Compound, Space group, System, Method, Remark, Strain normal to the (110) plane [%]
CoNi6Sb, P4/mmm, +0.5% biaxial strain in the (110) plane, DFT (r2SCAN), -, -0.397
tetragonal Sr₂HfNiO₆, P4/mmm, -2.25% equibiaxial strain in (110), DFT (r2SCAN), -, 1.641
tetragonal Nb₄O₅, P4₂/nmc, -0.8% equibiaxial strain in (110), DFT (r2SCAN), -, 0.619
tetragonal RbKBrI, P4/mmm, -0.8% equibiaxial strain in (110), DFT (PBEsol), -, 0.190
tetragonal HfNi₄S₄, I-42m, +0.5% equibiaxial strain in (110), DFT (r2SCAN), -, -0.609
tetragonal Ti₂Zr₂O, P4/mmm, +1.6% equibiaxial strain in (110), DFT (r2SCAN), -, -1.193
tetragonal Hf₄MoSi₃, I4/mcm, +0.8% equibiaxial strain in (110), DFT (r2SCAN), -, -0.404
tetragonal Y₂SeO₆, I-42m, -3% equibiaxial strain in (110), DFT (r2SCAN), -, 2.393
tetragonal NiPdAuZn₃, I4/mmm, -1.5% equibiaxial strain in (110), DFT (r2SCAN), -, 2.257
Pb4SnS3Se2, I4/mmm, +2.4% biaxial strain in the (110) plane, DFT (r2SCAN), -, -0.492
Ta2RhAuCo2Cd2, P-4m2, +1% biaxial strain in the (110) plane, DFT (PBEsol), -, -0.888
chalcopyrite cadmium germanium diarsenide, I-42d, +1.5% equibiaxial strain in (110), DFT (PBEsol), -, -1.051
tetragonal Sc₄TiCd₅, P4/mmm, -1% equibiaxial strain in (110), DFT (PBEsol), -, 0.602
tetragonal Cu₆TaVTe₈, P-4m2, +3% equibiaxial strain in (110), hybrid DFT (HSE06), -, -1.458
tetragonal Zn₇CuO₈, P4/mmm, -2% equibiaxial strain in (110), DFT (r2SCAN), -, 2.063
Cr3C2, P4/mbm, +1.5% biaxial strain in the (110) plane, DFT (r2SCAN), -, -1.262
tetragonal Sc₅In₄Ge, P4/mmm, +3% equibiaxial strain in (110), DFT (r2SCAN), -, -2.540
tetragonal ScPt₂Ga₇, I4/mmm, +2.4% equibiaxial strain in (110), DFT (r2SCAN), -, -2.549
cubic Ti₃Cu, Pm-3m, +1% equibiaxial strain in (110), DFT (PBEsol), doubtful, -1.576
chalcopyrite AISe, I-42d, -0.5% equibiaxial strain in (110), hybrid DFT (HSE06), -, 0.494
tetragonal Nb₇Sn, I4/mmm, +1.2% equibiaxial strain in (110), DFT (r2SCAN), -, -1.383
Y2NiAl4Ge2, I4/mmm, -1.2% biaxial strain in the (110) plane, DFT (r2SCAN), -, 0.563
Ta3Ni4, I4/mmm, +1.6% biaxial strain in the (110) plane, DFT (r2SCAN), -, -1.208
tetragonal TaNb₂Si₂, P4/mbm, +0.8% equibiaxial strain in (110), DFT (r2SCAN), -, -0.528
tetragonal germanium(IV) selenide, I-42d, -0.5% equibiaxial strain in (110), hybrid DFT (HSE06), -, 0.498
rutile molybdenum(IV) oxide, -, +1.5% equibiaxial strain in (110), DFT (r2SCAN), -, -0.719
HfVSb, I4/mmm, +1% biaxial strain in the (110) plane, DFT (r2SCAN), -, -0.398
tetragonal tungsten digermanide, I4/mmm, +2.4% equibiaxial strain in (110), DFT (r2SCAN), -, -0.799
tetragonal titanium tritelluride, P4/mmm, +2% equibiaxial strain in (110), DFT (PBEsol), -, -0.469
tetragonal EuAg₂Si₂, I4/mmm, +0.8% equibiaxial strain in (110), DFT (PBEsol), -, -0.709
YFeCd5, P4/mmm, +0.8% biaxial strain in the (110) plane, DFT (PBEsol), not the ground state, -0.820
tetragonal HfPd, P4/nmm, +1.5% equibiaxial strain in (110), DFT (r2SCAN), -, -1.034